* Ag₃Ni₂Co in #8: DFT-LDA net magnetization 0.4 μ_B/atom
* rhombohedral lanthanum aluminium oxide, at a pressure of 2 GPa: DFT (PBEsol) lattice constant a 5.335 angstrom, cell length c 13.00 angstrom, calculated density 6.649 g/cm3, mean NN distance 2.010 angstrom; vs lab value: LaAlO3 (rhombohedral perovskite, R-3c) at ambient pressure: density 6.51 g/cm³; LaAlO3 (rhombohedrally distorted perovskite, R-3c) at ambient pressure: a = 3.79 Å (pseudo-cubic cell)
* Ti₂ScKO₆ in #121: DFT (PBEsol) hole eff. mass (directional harmonic avg.) 1.048 m_e
* ordered W₀.₅Mo₀.₅O₃ in #123, at a pressure of 4 GPa: DFT (PBE) (remark: doubtful) DOS near E_F (about ±0.2 eV) 0.061 states/eV per atom